First-principles data

At the LDA level, a (110) film of Ni₂Pt (around 8 Å thick, {100} surface in the parent cubic setting, substitutional Au on the outermost Pt sites) shows a mean density of states in a window of roughly ±0.2 eV centred on EF of 1.691 states/eV per atom, a spin polarization ratio near the Fermi energy of -65.94 % and a maximum atom-resolved spin moment of 0.663 μ_B.
According to RPBE, the (001) surface of MgPb (C2/m) (21.4 Å film) has a mean density of states in a window of roughly ±0.2 eV centred on EF of 0.433 states/eV per atom.
According to PBEsol, CoMn (P6̄m2, no. 187) has a mean density of states in a window of roughly ±0.2 eV centred on EF of 1.284 states/eV per atom and a mean Fermi speed of 3.203 10⁵ m/s.
According to PBE, the NOScV(112̄0) surface (R3m, no. 160) (9.0-Å-thick slab) (remark: doubtful) has a mean density of states in a window of roughly ±0.2 eV centred on EF of 0.615 states/eV per atom.
According to PBEsol, the rutile-type chromium dioxide(100) surface (4.4-Å-thick slab) has a mean density of states in a window of roughly ±0.2 eV centred on EF of 0.351 states/eV per atom and a spin polarization ratio near the Fermi energy of 100 %.
According to r²SCAN, the (001) surface of CoAl2 (I4/mmm) (8.3 Å film) has a mean density of states in a window of roughly ±0.2 eV centred on EF of 1.022 states/eV per atom.
At the vdW-DF-C09 level, VWN2 (Imm2) shows a mean density of states in a window of roughly ±0.2 eV centred on EF of 0.503 states/eV per atom and a mean Fermi speed of 4.027 10⁵ m/s.
At the PBEsol level, BiPdPtSb (P3m1, no. 156) shows a mean density of states in a window of roughly ±0.2 eV centred on EF of 0.530 states/eV per atom and a mean Fermi speed of 7.233 10⁵ m/s.